First-principles data

copper (Fm-3m), Mn impurity on the (111) surface, surface: unreconstructed (557), step type: A, terrace width: 12.4 Å, step length per Mn: 7.6 Å, substitution site: mid-terrace Cu (top layer) by PBEsol (remark: converged only to about 0.04 eV) => change in the work function from the clean surface's 0.03 eV
Ru (P63/mmc), solute Mo on the (0001) surface, unreconstructed, with the A step (close-packed, with a square microfacet), on the vicinal (01-19) surface with terraces 10.5 Å wide on average, between A and B steps in turn, one Mo per 8.1 Å of step, with Mo as an adatom on the terrace, in an hcp hollow by PBEsol (remark: converged only to about 0.04 eV) => change in the work function from the clean surface's -0.29 eV